{"compound": "Ta2NbCo9", "space_group": "P-3m1", "method": "LDA", "density of states within about 0.4 eV of the Fermi level [states/eV per atom]": 1.130}
{"compound": "Co3Ni2Si10", "space_group": "Immm", "system": "ε_biax = +2% in the (001) plane", "method": "LDA", "density of states within about 0.4 eV of the Fermi level [states/eV per atom]": 0.232}
{"compound": "BiVS4", "space_group": "P-6m2", "system": "spin polarisation off", "method": "LDA", "remark": "doubtful", "density of states within about 0.4 eV of the Fermi level [states/eV per atom]": 0.725}
{"compound": "Co2Ni2SiGe", "space_group": "Pm", "method": "BLYP", "density of states within about 0.4 eV of the Fermi level [states/eV per atom]": 0.750, "spin polarisation near the Fermi level [%]": -20.49, "largest spin moment on one atom [μB]": 0.511}